Computed values

Mg2TiIn3S8 [R-3m, #166], neutral S vacancy (V_S) (next to 3 In and 1 Mg), 28 atoms per supercell
functional: vdW-DF2
total spin magnetic moment of the cell: 1.999 μ_B
maximum local spin moment: 0.742 μ_B

magnesium heptaboride [Imma, #74], Ba replacing Mg (Ba_Mg) (12-fold site), 1 in every 4 substituted
functional: DFT-r2SCAN
substitution energy: 7.8 eV

WC-type hafnium monosulfide(11-20) slab [P-6m2, #187], d_slab = 11.7 Å
functional: WC
work function Φ: 3.7 eV

Mg2YGa4 [C2/c]
functional: DFT-PBEsol
formation energy per atom: -0.4 eV per atom